Formula  Symmetry  Functional  Remark  Formation energy from the elements [eV/atom]  experimental value
Al2 As4 In1 Y1  P4/mmm, #123  PET-OMAD-S (machine-learned potential)  -  -0.40  -
Br6 Ge1 K2 Sn1  Pm, #6  r2SCAN  -  -1.35  -
pyrite-type PdS2  Pa-3  PBE+D3(BJ)  -  -0.36  PdS2 (Pbca): formation enthalpy -81.2 kJ/mol (298 K)
SnSi7C8  P3m1  PBE  -  -0.06  -
As1 Bi2 Cl1 Lu2  P3m1, #156  r²SCAN+D3(BJ)  -  -0.75  -
C7 Si6 Sn1  R3m, #160  r2SCAN  doubtful: it includes the strain energy of another functional's geometry  -0.11  -
Nb1 Rh1  P4/mmm, #123  PBE  -  -0.43  -
Sr2Ni7F18  P-1  PBE+U  -  -2.74  -
Cd2 Hg3 Se2 Te3  Cm, #8  PBE  -  -0.32  -
As2 Ga7 P4 Sb1  Cm, #8  PBE+D3(BJ)  -  -0.31  -
Al1 La2 O6 Sc1  P4/mmm, #123  PBEsol  -  -3.40  -
O6 Si2 Ti1  C222, #21  PBE  -  -2.78  -
Al1 B3 N4  C2/m, #12  LDA  doubtful: it includes the strain energy of another functional's geometry  -1.34  -
Co3 Ir1 Si4  R3, #146  LDA  doubtful: it includes the strain energy of another functional's geometry  -0.68  -
Au1 C4 Ir1 Rb4  P3̄m1, #164  PBEsol  doubtful: it includes the strain energy of another functional's geometry  0.21  -
Cd1 Hg1 Te2  P4̄m2, #115  PBEsol  -  -0.24  -
Al1 Mn1 Ni1 Ta1  F4̄3m, #216  SevenNet-0 (machine-learned potential)  -  -0.39  -
CuAu-type InGaAs₂  -  PBE  -  -0.28  -
Ge4 Si3 Sn1  Pm, #6  r2SCAN  doubtful: it includes the strain energy of another functional's geometry  0.09  -
Se2 Ta1 Te2 W1  P6̄m2, #187  PBE+D3(BJ)  -  -0.38  -
Co1 Ni2 Si6  Immm, #71  PBE  -  -0.42  -
Fe6AgNi  P-6m2  PBEsol  -  0.28  -
Bi1 Cl6 K3  Fm3̄m, #225  PBEsol  -  -1.57  -
As2 Na3 Sc1  Cmmm, #65  PET-MAD-S 1.6 (machine-learned potential)  doubtful: it relaxed to a cell whose proportions differ from the given one's by over 8%  -0.57  -